First-principles data

When S$_5$Se$_3$SnTaW$_2$ in P3m1 is calculated with PBE+D3(BJ), the lattice constant a is 3.315 Å, the shortest bond length from W to its first coordination sphere is 2.432 Å and the d$_{max}$ from W to its first coordination shell is 2.550 Å.

When BCo$_3$LaNi in P6/mmm is calculated with PBE, the lattice constant a is 5.104 Å and the c is 6.886 Å.

When Ga$_4$Na$_9$ in Cmcm is calculated with r2SCAN, the lattice constant a is 5.340 Å, the b-axis lattice constant is 9.252 Å, the c is 27.21 Å, the calculated density is 2.401 g/cm3, the ⟨d$_{NN}$⟩ is 2.891 Å and the shortest bond length from Ga to its first coordination sphere is 2.390 Å.

We ran PBE on titanium orthosilicate in Pnc2 (-2% (001) biaxial strain) and found that its lattice constant a is 4.662 Å, its b-axis lattice constant is 4.316 Å, its c is 5.317 Å, its calculated density is 4.345 g/cm3, its ⟨d$_{NN}$⟩ is 1.771 Å and its shortest bond length from Si to its first coordination sphere is 1.716 Å.

We ran PBE on Fe$_2$Ge$_2$Sc in Pbcm and found that its lattice constant a is 7.662 Å, its b-axis lattice constant is 7.256 Å and its c is 5.178 Å.

We ran PBEsol on AlAs$_2$Br$_2$V in I-4m2 (remark: doubtful) and found that its lattice constant a is 4.970 Å, its c is 10.70 Å, its calculated density is 4.871 g/cm3, its ⟨d$_{NN}$⟩ is 2.488 Å, its shortest bond length from V to its first coordination sphere is 2.488 Å and its d$_{max}$ from V to its first coordination shell is 2.562 Å.

As measured, BaNi2As2 (ThCr2Si2 type, I4/mmm) at ambient pressure has a = 4.136, c = 11.66 Å (single crystal, 200 K, single-crystal neutron diffraction). When tetragonal BaNi2As2 in I4/mmm (at 8 GPa) is calculated with PBEsol, the lattice constant a is 4.032 Å, the c is 10.89 Å, the calculated density is 7.590 g/cm3, the ⟨d$_{NN}$⟩ is 2.500 Å, the shortest bond length from Ba to its first coordination sphere is 3.269 Å and the d$_{max}$ from Ba to its first coordination shell is 3.388 Å.

We ran PBE on ordered Ge$_{0.4}$Si$_{0.6}$C in P3m1 (+1.5% (0001) biaxial strain) and found that its lattice constant a is 3.206 Å, its c is 12.90 Å, its calculated density is 4.188 g/cm3, its ⟨d$_{NN}$⟩ is 1.929 Å, its shortest bond length from Ge to its first coordination sphere is 1.971 Å and its d$_{max}$ from Ge to its first coordination shell is 2.013 Å.

When ordered Ge$_{0.25}$Si$_{0.75}$ in Pmm2 is calculated with PBEsol, the lattice constant a is 3.891 Å, the b-axis lattice constant is 11.67 Å, the c is 5.487 Å, the calculated density is 3.136 g/cm3, the ⟨d$_{NN}$⟩ is 2.367 Å and the shortest bond length from Si to its first coordination sphere is 2.351 Å.

We ran r2SCAN on Al$_7$NiPt$_2$Ru$_4$ in P4mm and found that its lattice constant a is 3.020 Å, its c is 20.46 Å, its calculated density is 9.273 g/cm3, its ⟨d$_{NN}$⟩ is 2.552 Å, its shortest bond length from Ru to its first coordination sphere is 2.524 Å and its d$_{max}$ from Ru to its first coordination shell is 3.020 Å.

When BrCsF$_2$Tl in Imm2 is calculated with PBE, the lattice constant a is 7.944 Å, the b-axis lattice constant is 9.753 Å, the c is 7.595 Å, the calculated density is 5.138 g/cm3, the ⟨d$_{NN}$⟩ is 2.560 Å and the shortest bond length from F to its first coordination sphere is 2.221 Å.

In the lab, unstrained SiC (α (2H), P63mc) shows a density of 3.18 g/cm³ (single crystal, whiskers). In the lab, unstrained SiC (α, wurtzite, P63mc) shows a = 3.081, c = 5.039 Å. We ran PBE on 2H-silicon carbide in P6$_3$mc (+2% (0001) biaxial strain) and found that its lattice constant a is 3.152 Å, its c is 5.054 Å, its calculated density is 3.061 g/cm3, its ⟨d$_{NN}$⟩ is 1.911 Å, its shortest bond length from Si to its first coordination sphere is 1.911 Å and its d$_{max}$ from Si to its first coordination shell is 1.922 Å.

When InNi$_2$Sb in Immm is calculated with PBE, the lattice constant a is 4.427 Å, the b-axis lattice constant is 4.696 Å, the c is 6.352 Å, the calculated density is 8.903 g/cm3 and the ⟨d$_{NN}$⟩ is 2.716 Å.

When MoSSe in P-6m2 is calculated with PBE+D3(BJ), the lattice constant a is 3.210 Å, the c is 12.40 Å, the calculated density is 6.211 g/cm3, the ⟨d$_{NN}$⟩ is 2.464 Å, the shortest bond length from Mo to its first coordination sphere is 2.413 Å and the d$_{max}$ from Mo to its first coordination shell is 2.515 Å.

We ran PBE on AgCo$_5$Cu$_2$ in Pm (+0.8% (100) biaxial strain) and found that its lattice constant a is 5.115 Å, its b-axis lattice constant is 4.184 Å, its c is 5.242 Å, its calculated density is 9.032 g/cm3, its ⟨d$_{NN}$⟩ is 2.490 Å and its shortest bond length from Ag to its first coordination sphere is 2.554 Å.

When PdNi3GeSi in P3m1 is calculated with PBEsol, the lattice constant a is 3.963 Å, the c is 5.228 Å, the calculated density is 8.951 g/cm3 and the ⟨d$_{NN}$⟩ is 2.382 Å.